Task: estimate the LDA result for C16H8N2 [P-1] (external pressure of 1 GPa).
Answer: electron band mass 1.99 m0

Task: estimate the BEEF-vdW result for RbBe4As3 [P4/mmm] (same cell size and shape as CsBe4As3).
Answer: electron band mass 0.42 m0

Q: What does HSE06 give for Sr3Ga3Ge2TaO14 [P321] (+3% (0001) biaxial strain)?
A: The electron band mass is 0.41 m0.

Task: estimate the r²SCAN result for AlPb2NbO6 [Amm2] (remark: doubtful).
Answer: electron band mass 1.29 m0

Task: estimate the PBEsol+D3(BJ) result for β-acetonitrile (C2H3N).
Answer: electron band mass 1.10 m0

Q: What does r²SCAN give for Mg7S5SeTe [R3m]?
A: The electron band mass is 0.33 m0.

Task: estimate the rVV10 result for ZrW2Se8 [P-3m1] (remark: doubtful).
Answer: electron band mass 0.64 m0

Q: What does PBEsol+D3 give for cyclohexasulfur (sulfur) (+1.5% (0001) biaxial strain)?
A: The electron band mass is 1.31 m0.

Task: estimate the r²SCAN result for In2GaAlP4 [R3m] (+1.6% (0001) biaxial strain).
Answer: electron band mass 0.14 m0

Q: What does rSCAN give for AgBi2S3Cl [P21/m]?
A: The electron band mass is 0.32 m0.

Task: estimate the LDA result for HfPtSe4 [P1].
Answer: electron band mass 0.67 m0

Task: estimate the HLE17 result for C5H5NSe3 [P-1].
Answer: electron band mass 1.18 m0

Q: What does HSE06+D3(BJ) give for CH4N2O [P21212] (at 0.5 GPa) (remark: doubtful: it relaxed to a cell whose proportions differ from the given one's by over 8%)?
A: The electron band mass is 1.02 m0.

Task: estimate the mBJ+SOC result for PbAt2 [P63mc].
Answer: electron band mass 0.20 m0

Q: What does r²SCAN+D3(BJ) give for orpiment (arsenic trisulfide) (uniaxially strained by -1.2% along [001])?
A: The electron band mass is 1.13 m0.

Task: estimate the r²SCAN result for SnSi5N8 [F-43m].
Answer: electron band mass 0.46 m0

Q: What does r²SCAN give for YAP (yttrium orthoaluminate)?
A: The electron band mass is 1.82 m0.

Task: estimate the r²SCAN+D3(BJ) result for C10H8Br2Cl2N2Pt [P-1].
Answer: electron band mass 3.25 m0

Q: What does GGA-PBEsol give for Li2TlAsS4 [I-42m] (+1.5% biaxial strain in the (100) plane) (remark: doubtful: two programs disagree under PBEsol)?
A: The electron band mass is 1.58 m0.

Q: What does LDA give for Ga2STe2 [C2/m] (+3.6% shear strain between [001] and [010])?
A: The electron band mass is 0.28 m0.

Q: What does GGA-PBEsol give for KScTe2 [P63/mmc]?
A: The electron band mass is 0.59 m0.

Q: What does r²SCAN give for As2S2Se [R-3m] (+1.5% (0001) biaxial strain)?
A: The electron band mass is 0.19 m0.

Q: What does rVV10 give for C8H4P2 [P21/c] (remark: doubtful: it relaxed to a cell whose proportions differ from the given one's by over 8%)?
A: The electron band mass is 1.43 m0.

Q: What does r²SCAN give for α-AgGaO2 [R-3m] (+2.25% biaxial strain in the (0001) plane)?
A: The electron band mass is 0.34 m0.

Task: estimate the HSE06+D3(BJ) result for C21H12OSe2 [P2/c].
Answer: electron band mass 3.04 m0

Task: estimate the MS1 result for krypton [Fm-3m] (external pressure of 6 GPa).
Answer: electron band mass 0.38 m0
Experiment gives Kr (solid, Fm-3m) at ambient pressure an electron mass of 0.5 m_e (from Wannier series of methyl iodide impurity, impurity absorption spectra).

Q: What does HSE06+D3(BJ) give for CH3SiNO [Pnma] (same cell size and shape as CH3GeNO)?
A: The electron band mass is 1.02 m0.

Q: What does r²SCAN give for SnGe3Se3Te [Pm] (remark: doubtful)?
A: The electron band mass is 0.50 m0.

Task: estimate the r²SCAN result for SrHfPb2O6 [F-43m].
Answer: electron band mass 0.37 m0

Q: What does WC give for Sc2S2Se [Immm]?
A: The electron band mass is 0.45 m0.

Task: estimate the rVV10 result for Cd3Be5S4Se4 [P3m1].
Answer: electron band mass 0.20 m0

Task: estimate the r²SCAN result for Sb7O5F11 [C2].
Answer: electron band mass 1.26 m0